Crystal & Symmetry & System & Theory & Remark & Near-Fermi-level density of states (DOS, window half-width ≈ 0.4 eV) [states/eV per atom] \\
\hline
intermetallic CaIr$_{2}$Al$_{9}$ & P6/mmm & copper atom occupying an iridium lattice site (Cu$_{Ir}$), doped with 25% copper & optB86b-vdW & - & 0.263 \\
intermetallic YbCuAl$_{2}$ & C2/m & zirconium atom occupying an ytterbium lattice site (Zr$_{Yb}$) (20-fold site), on 1 of 9 sublattice sites & PBEsol & doubtful: two programs disagree under PBEsol & 2.304 \\